Crystal  Symmetry  Theory  Formation energy [eV/atom]
Ta2NbMoP4  Pm  GGA-PBE  -0.79